DFT results

Task: estimate the PBEsol result for NaAuTe2 (C2/m).
Answer: average Te-site bond length (2 nearest neighbors) 2.676 Å